Calculated properties

Within transition-state theory on optB88-vdW//r2SCAN+rVV10, the reaction O-H* + Hf(MeCp)2Me(OMe) → O-Hf(MeCp)2(OMe)* + CH4 (Hf(MeCp)2Me(OMe) = methoxo(methyl)bis(methylcyclopentadienyl)hafnium) at a full inhibitor layer of (dimethylamino)trimethylsilane (bound by SiMe3(NMe2) + H* → SiC3H9* + C2H7N; 2.8 per nm²) on amorphous SiO$_{2}$ with 4.1 OH/nm² (cell footprint 1.45 nm², gas pressure set to 10 Pa) (remark: not checked against measurements; a structure isn't fully relaxed; from a constrained structure, not a true saddle; one patch of a glass that a learned potential made; the slab has a lower form; with estimated vibrations) is found to have a log10(k/s⁻¹) from the adsorbed state at 250 °C of -21.7.